Compound, Symmetry, Case, Theory, Result
intermetallic ScHf3Al12, P4mm, uniaxially strained by -3% along [001], PBE, mean transverse normal strain 0.599 %
zirconium nitride (ZrN), P6_3/mmc, "biaxial ε_∥ = +1.5%, (10-10) plane", revPBE, electronic DOS in a window of about ±0.2 eV centered on the Fermi energy 0.294 states/eV per atom